According to r2SCAN+rVV10, from the optical spectrum, In₂Sn₅Bi₂ [#12] has a conduction-electron plasma energy of 6.63 eV. According to r2SCAN, from the optical spectrum, ditungsten nitride [#194] has a conduction-electron plasma energy of 5.59 eV. At the r2SCAN, from the optical spectrum level, Sc₃ZrO [#8] shows a conduction-electron plasma energy of 0.98 eV. According to r2SCAN, from the optical spectrum, LaPd6Sn4 [P-6m2] has a conduction-electron plasma energy of 3.53 eV. At the PBEsol, from the optical spectrum level, YCo₂Ge₂ [#139] (wavelength: 633, thickness: 10) shows a conduction-electron plasma energy of 3.81 eV. According to r2SCAN, from the optical spectrum, Fe5Ni3 [P4/mmm] has a conduction-electron plasma energy of 6.73 eV. At the r2SCAN, from the optical spectrum level, Ca₇Sb₃O₂ [#139] shows a conduction-electron plasma energy of 2.01 eV. According to r2SCAN, from the optical spectrum, HoAu3Al7 [R-3c] has a conduction-electron plasma energy of 3.65 eV.